| crystal | space group | case | functional | remark | result |
|---|---|---|---|---|---|
| Ni₃CoSi₄ | Pm | at 12 GPa | PBE | - | density of states within about 0.2 eV of the Fermi level 0.283 states/eV per atom |
| AlGa₅P₃As₃ | Pmm2 | +2% uniaxial strain along [001], other dimensions held | PBE | - | hole mass (harmonic mean over directions) 0.161 m_e |
| Ag2Co3 | R-3m | - | MACE-MPA-0 (machine-learned potential) | - | volume 13.9 Å³/atom |
| niobium (Nb) | - | - | BLYP | - | density of states within about 0.2 eV of the Fermi level 1.655 states/eV per atom; mean Fermi velocity 5.191 10⁵ m/s |
| GaIn₂As₂Sb | P3m1 | - | PBE | doubtful: it includes the strain energy of another functional's geometry | formation energy -0.16 eV/atom |
| Rh₂Sb | Fm3̄m | - | r2SCAN | - | bulk modulus 177 GPa |
| Ti₃ZrSr₄O₁₂ | Pmmm | +0.5% biaxial strain in the (010) plane | PBEsol | - | electron effective mass 0.59 m_e |
| Pb₃STe₂ | I4/mmm | - | PBEsol | - | lattice constant a 4.452 Å; lattice constant c 18.75 Å; density 8.121 g/cm³; mean distance to the nearest neighbour 3.036 Å |